We ran DFT-PBEsol on a sheet of Zr2SSe3 (on the lattice of Mo2SSe3) and found that its work function is 5.3 eV.

We ran DFT-r2SCAN on a 2D slab of niobium disulfide (NbS2) (biaxial in-plane strain ε = +6%) and found that its work function is 6.3 eV.

We ran DFT-PBE on a 2D slab of ordered Hf0.5Zr0.5SeTe (+1.5% uniaxial strain along the shortest lattice vector) and found that its work function is 4.9 eV.

When a 2D slab of silicon ditelluride (SiTe2) is calculated with DFT-r2SCAN (remark: doubtful), the work function is 5.0 eV.

When a 2D slab of TiPbSe2Te2 (at the lattice parameters of TiSnSe2Te2) is calculated with DFT-r2SCAN (remark: doubtful), the work function is 5.4 eV.

When a sheet of TaNbS2Se2 (+2% uniaxial strain along a shortest lattice vector, other dimensions held) is calculated with DFT-PBE, the work function is 5.0 eV.

When a 2D slab of ordered SnSSe0.5Te0.5 is calculated with DFT-PBE (remark: doubtful: the cells may differ in a second way, such as a distortion that only some of them made, so their differences needn't come from the stated change), the work function is 5.0 eV.

When a sheet of FeSe (+1.5% biaxial strain in its plane) is calculated with DFT-PBE (remark: doubtful), the work function is 4.5 eV.

We ran DFT (LDA) on a 2D slab of manganese selenide (MnSe) (at the lattice parameters of FeSe) and found that its work function is 4.7 eV.

When a sheet of WVSSe3 is calculated with DFT-PBEsol (remark: doubtful), the work function is 5.3 eV.

When a 2D slab of GeIn2S2Te2 is calculated with DFT-PBE (remark: doubtful), the work function is 4.5 eV.

When a 2D slab of MoReS4 (biaxial in-plane strain ε = +1.6%) is calculated with DFT-PBEsol, the work function is 4.5 eV.

We ran BLYP on a 2D slab of VSnS4 and found that its work function is 5.8 eV.

We ran PW91 on a 2D slab of HfMoTe4 (biaxial in-plane strain ε = +1.6%) (remark: doubtful: the cells may differ in a second way, such as a distortion that only some of them made, so their differences needn't come from the stated change) and found that its work function is 5.2 eV.

When a 2D slab of titanium diselenide (TiSe2) is calculated with DFT-r2SCAN, the work function is 5.4 eV.

When a 2D slab of HfSnSSe3 is calculated with DFT-PBEsol, the work function is 5.8 eV.

We ran DFT-PBEsol on a 2D slab of NdLaBr4 (biaxial in-plane strain ε = +1.5%) and found that its work function is 3.9 eV.

When a 2D slab of chromium antimony trisulfide (CrSbS3) (biaxial in-plane strain ε = -2.4%) is calculated with WC (remark: doubtful), the work function is 5.2 eV.

We ran PW91 on a sheet of SnTe2 and found that its work function is 5.2 eV.

We ran DFT-PBE on a 2D slab of ordered Zr0.5Ti1.5Te2P (biaxial in-plane strain ε = +1.5%) and found that its work function is 5.0 eV.

When a 2D slab of ZrPtSe3Te (biaxial in-plane strain ε = -2%) is calculated with DFT-PBE, the work function is 4.3 eV.

When a 2D slab of In2STe2 is calculated with PBE+D3(BJ) (remark: doubtful), the work function is 5.6 eV.

When a 2D slab of ordered Ta0.5Nb0.5TeSe is calculated with DFT-r2SCAN, the work function is 5.3 eV.

When a 2D slab of TiSnS2Se2 (at the lattice parameters of TiReS2Se2) is calculated with DFT-PBE (remark: doubtful), the work function is 5.2 eV.

We ran DFT-PBEsol on a 2D slab of InSbSe2Te (at the lattice parameters of BiSbSe2Te) and found that its work function is 5.7 eV.

We ran DFT-PBE on a 2D slab of SnSeTe (remark: doubtful) and found that its work function is 5.0 eV.

When a 2D slab of FeSbSe4 is calculated with vdW-DF (remark: not the ground state), the work function is 5.1 eV.

When a sheet of Mn2S2Se (on the lattice of Ti2S2Se) is calculated with DFT-PBE, the work function is 5.5 eV.

When a sheet of C (+1.5% biaxial strain in its plane) is calculated with rSCAN (remark: doubtful), the work function is 4.5 eV.

We ran DFT-r2SCAN on a 2D slab of HfNbSe2Te2 (remark: doubtful) and found that its work function is 5.0 eV.

We ran DFT-PBEsol on a sheet of HfNbS4 (-1% biaxial strain in its plane) and found that its work function is 5.5 eV.

We ran DFT-PBE on a sheet of W2NbS3Se3 (remark: doubtful) and found that its work function is 5.6 eV.